- Sr2MgI6 (C2/m): r2SCAN orientationally averaged effective hole mass (harmonic average) 0.812 mₑ
- Cd$_2$AsCl (I$\bar{4}$2d): r2SCAN (remark: doubtful) orientationally averaged effective hole mass (harmonic average) 2.380 mₑ
- Si$_5$C$_4$Ge (I$\bar{4}$): HSE06 (remark: doubtful) orientationally averaged effective hole mass (harmonic average) 0.643 mₑ
- BaSrAs$_2$ (P$\bar{6}$m2): r2SCAN orientationally averaged effective hole mass (harmonic average) 0.731 mₑ